Simulation summary

Within r2SCAN-D4//ωB97X-D3(BJ), the gas-phase dissociative ionization e⁻ + AlMe(dmae) → AlMe⁺ + dmae + 2 e⁻ (dmae: 2-dimethylaminoethoxo) (remark: not checked against measurements) is found to have a thermochemical threshold energy at 0 K of 11.57 eV.
the gas-phase dissociative electron attachment e⁻ + CH2(SiCl3)2 → SiCl3CHSiCl3⁻ + H (parent molecule: bis(trichlorosilyl)methane) was studied in PBE0-D3(BJ)//ωB97X-D3(BJ) (remark: not checked against measurements), where its thermochemical threshold energy at 0 K equals 0.77 eV.
the gas-phase dissociative electron attachment e⁻ + GeMe2Cl → GeMe2⁻ + Cl was studied in ωB97M-V//ωB97X-D3(BJ) (remark: not checked against measurements), where its thermochemical threshold energy at 0 K equals 2.64 eV.
Within ωB97M-V//ωB97X-D3(BJ), the gas-phase dissociative ionization e⁻ + TaCl4(OSiH3) → TaCl3(OSiH3) + Cl⁺ + 2 e⁻ (remark: not checked against measurements) is found to have a thermochemical threshold energy at 0 K of 16.76 eV.
Within PBE0-D3(BJ)//ωB97X-D3(BJ), the electron-induced dipolar dissociation of gaseous WCl(OH) into WCl⁺ and OH⁻ (remark: not checked against measurements; a ground state's spin is unsure) is found to have a thermochemical threshold energy at 0 K of 11.13 eV.
the gas-phase dissociative ionization e⁻ + Mo(C2H4)(CO)3 → Mo(CO)3⁺ + C2H4 + 2 e⁻ was studied in PBE0-D3(BJ)//ωB97X-D3(BJ) (remark: not checked against measurements), where its thermochemical threshold energy at 0 K equals 9.41 eV.
Within PBE0-D3(BJ)//ωB97X-D3(BJ), the gas-phase dissociative ionization e⁻ + SbCl2(NMe2) → SbCl2 + NMe2⁺ + 2 e⁻ (remark: not checked against measurements; a ground state's spin is unsure; the ion is taken intact, though it has a lower isomer) is found to have a thermochemical threshold energy at 0 K of 10.97 eV.
dissociative ionization of gaseous BH2(OH) into BH(OH) + H⁺ + 2 e⁻ by electron impact was studied in r2SCAN-D4//ωB97X-D3(BJ) (remark: not checked against measurements), where its thermochemical threshold energy at 0 K equals 17.81 eV.
Within CCSD(T)//ωB97X-D3(BJ), the gas-phase DEA reaction MoCl2I + e⁻ → MoCl2⁻ + I (remark: not checked against measurements) is found to have a thermochemical threshold energy at 0 K of 0.16 eV.
the ion-pair process e⁻ + W(CO)3(N2) → [W(CO)2(N2)]⁻ + [CO]⁺ + e⁻ (gas phase) was studied in r2SCAN-D4//ωB97X-D3(BJ) (remark: not checked against measurements), where its thermochemical threshold energy at 0 K equals 14.61 eV.
the gas-phase dissociative electron attachment e⁻ + Si(SiMe3)Cl3 → Si(SiMe3)Cl2 + Cl⁻ was studied in ωB97M-V//ωB97X-D3(BJ) (remark: not checked against measurements), where its thermochemical threshold energy at 0 K equals 1.09 eV.
Within ωB97M-V//ωB97X-D3(BJ), the gas-phase dissociative ionization e⁻ + Si(allyl)(OMe)3 → Si(OMe)3 + allyl⁺ + 2 e⁻ (remark: not checked against measurements) is found to have a thermochemical threshold energy at 0 K of 11.54 eV.